Calculations on the etch step (*N)2(*NH)Si(OH) + H2O(g) + NH3(g) → (*N)(*NH)Si(OH)2 + *NH + NH3(g) (H2O breaking the Si-N back bond (to *N), with NH3 as the proton's relay) on β-Si3N4(0001) with 6.0 NH2 and 6.0 NH per nm² (1.50 nm² cell) with rev-vdW-DF2//r2SCAN+rVV10 (remark: r2SCAN+rVV10 missed its lab check on barriers) yield a reaction barrier measured from the adsorbed initial state of 2.27 eV, a barrier height relative to the separated reactants of 1.36 eV, an energy barrier for the back reaction from the adsorbed product complex of 0.61 eV and a max(E_later − E_earlier) over all pairs of states on the reaction pathway, desorption included of 2.27 eV.

With rev-vdW-DF2//r2SCAN+rVV10, we obtain for the reaction O-Ge(OEt)3* + H2O → O-Ge(OH)(OEt)2* + EtOH (co-reactant's ligand exchange; following O-H* + Ge(OEt)4 → O-Ge(OEt)3* + EtOH; the grafted Ge is bonded to one O of the surface) on SiO₂(101) (α-cristobalite, 4.9 single silanols/nm²) (1.63 nm² cell) (remark: r2SCAN+rVV10 missed its lab check on barriers; a higher saddle may lie on the way) a ΔE‡ relative to the adsorbed reactants of 0.87 eV, an E_TS relative to the separated reactants of 0.15 eV, a back-reaction barrier from the surface-bound products of 0.60 eV and an overall barrier E_b (biggest climb from any state to a downstream state, up to and including desorption) of 1.10 eV.

Calculations on the reaction SbH* → Sb* + H* (decomposition of an adsorbed fragment; the group's H moves to a surface Ge atom that is two bonds from its site) bridging the two atoms of one dimer (Ge and Ge) on Ge-terminated Si(001)-2×1, otherwise clean (2.36 nm² cell) with r2SCAN+rVV10 (remark: this method missed its lab check on barriers; a spin crossing wasn't calculated; the path was followed in a higher electronic state) yield an activation energy E_a of 0.73 eV and a reverse activation energy of 0.78 eV.

With r2SCAN+rVV10, we obtain for the reaction C2H5* + H* → C2H6(g) (recombinative desorption) at two neighbouring top atoms (In-C2H5 and In-H) on H-precovered InN(0001), reaction site excepted (H on three top atoms in four, 1.30 nm² cell) (remark: this method missed its lab check on barriers) a barrier height of 1.74 eV.

Calculations on the ligand transfer F* + Zn(CH3)2 → CH3* + ZnF(CH3), which hands CH3 to a top Al atom (originally bonded to 4 F and 2 O) on a-AlOF (1.39 nm² cell) with rev-vdW-DF2//r2SCAN+rVV10 (remark: r2SCAN+rVV10 missed its lab check on barriers; a higher saddle may lie on the way; a lower path may exist; one site of one small amorphous model; the barrier may be largely the molecule's release from another site; the starting site has a lower form) yield a reaction barrier with respect to the adsorbed reactant of 1.13 eV, a TS energy relative to separated reactants of 0.73 eV and an energy barrier of the back reaction from the adsorbed products of 0.82 eV.

Calculations on the etch step (*Ge)SiBr3 → *GeBr + SiBr2(g) (SiBr2 leaving) on H-terminated Ge(111) (one H per surface Ge atom) (1.25 nm² cell) with RPBE//r2SCAN+rVV10 (remark: r2SCAN+rVV10 missed its lab check on barriers; the saddle may be that of another motion) yield a ΔE‡ of 1.47 eV, an energy barrier for the back reaction from the adsorbed product complex of 0.39 eV and a max(E_later − E_earlier) over all pairs of states on the reaction pathway, desorption included of 1.47 eV.

With r2SCAN+rVV10, we obtain for the reaction SiF4(g) → SiF3* + F* (dissociative adsorption) at neighbouring atoms of two dimers in one row (bare Si and bare Si) on 2×1-reconstructed Si(001), otherwise H-terminated (2.36 nm² cell) (remark: this method missed its lab check on barriers) an activation energy with respect to the adsorbed reactant of 0.49 eV, a transition state energy with respect to the isolated reactants of 0.23 eV, a reverse activation energy of 2.28 eV and an energetic span of the reaction path (largest rise from any state to a later one) of 0.49 eV.

With HSE06-D3(BJ)//r2SCAN+rVV10, we obtain for the reaction PH3(g) + Cl* → PH2* + HCl(g) (exchange with a surface group; the two bonds swap partners) at a surface Sn atom next to Ge on chlorine-terminated Ge(001)-2×1 surface (2.56 nm² cell) (remark: not checked against measurements) an activation energy with respect to the adsorbed reactant of 0.72 eV, a transition state energy with respect to the isolated reactants of 0.39 eV, a reverse barrier height with respect to the products in their adsorbed state of 0.42 eV and a max(E_j − E_i) over all states i and later states j of the reaction path, including the desorbed state of 0.72 eV.